DFT results

ωB97M-V/SMD//B3LYP-D4 with no outer waters gives aqueous [TaO(C2H3O2)(OH)4]²⁻ (distorted octahedral, singlet, ligand bound by 1 carboxyl O; ligand, in any protonation state: acetate) a Ta–O(carboxy) WBI of 0.25, a Ta–O(oxo) WBI of 1.59, a WBI_min(Ta–OH) of 0.62 and a largest Ta–hydroxide Wiberg bond order of 0.76.

rev-vdW-DF2 gives the band of the rock of CH3 bonded to C (the 2nd highest in wavenumber of 5 such; 2 modes per cell) at the reacting site after the step SiH3(NiPr2) → SiH3* + NiPr2* on clean Ru(0001) (1.0 nm² cell) (remark: not checked against measurements; the product may have lower forms) an out-of-plane IR intensity per cell of 2.4 km/mol.

r2SCAN-D4//ωB97X-D3(BJ) predicts that gaseous Cu(thd)2 (name: bis(2,2,6,6-tetramethyl-3,5-heptanedionato)copper) (remark: not checked against measurements) has a vertical ionization energy of 7.30 eV, a vertical electron affinity of 0.49 eV, an adiabatic EA of 1.11 eV and an anion vertical detachment energy of 2.23 eV.

HISS predicts that V_O–2H complex near the interface of a-ZrO$_2$ on a-Al$_2$O$_3$ (0.1 Å into the amorphous Al2O3 from interface 1) (remark: one site in one model; a metastable level in HSE06; the glass itself may hold the carrier; the same calculation in HSE06 missed its lab check) has an E$_t$ − E$_v$ (+2/+1), a-ZrO$_2$ of 4.95 eV.

HISS predicts that V_OH defect (one H inside an O vacancy) in a-In-W-Zn-O with In:W:Zn = 3:1:2 (remark: a learned potential made the glass; not checked against measurements; single trapped electrons weren't searched, and may be lower in hybrids; at some sites another trap is over 1 eV lower) has a standard deviation among sites of the thermodynamic charge transition level (+1/-1) of 0.36 eV and a site-to-site variation (standard deviation) of the +1/-1 level, after any energetically favourable hop at each charge of 0.37 eV.

HSE predicts that cobalt at an interstitial site in rhombohedral BaTiO$_3$ (with the pure elements as reservoirs) (remark: a lower state may be missing; an unsure finite-size correction; a hybrid suits this metal reservoir poorly; not checked against measurements) has a formation energy in the +5 charge state with the Fermi level at the valence band maximum of -5.33 eV.

GGA-PBEsol predicts that a perovskite-type CaTiO$_3$/CaZrO$_3$ superlattice with (110) interfaces (1 and 1 cation planes in turn, stress-free, space group P21/c, pseudocubic axes a ≤ b, single domain at 0 K and fixed strain) (remark: the same calculation in r2SCAN+rVV10 missed its lab check; r2SCAN+rVV10 overestimates undoped CaTiO3's permittivity) has an out-of-plane ε$_r$ between E = ±1 MV/cm of 38.7, a polarization change ΔP$_⊥$ under 1 MV/cm applied normal to the layers of 3.34 μC cm⁻² and an energy storage density at 1 MV/cm perpendicular to the layers of 1.66 J/cm³.

harmonic transition-state theory on optB88-vdW//rev-vdW-DF2 gives the reaction SiH2Cl2* → SiH2Cl* + Cl* on Si-terminated NiSi2(111) precovered with 8.7 Cl per nm² (1.15 nm² cell) (remark: the same calculation in rev-vdW-DF2 missed its lab check on clean surfaces' barriers; the surface itself rearranges; the layer rearranges into a higher form than its reference, and a lower one may exist; the barrier may be too high, as the path starts above the reactants' lowest state) a common logarithm of the rate constant of the back reaction in s⁻¹ per site, at 300 °C and unit coverages of 0.4.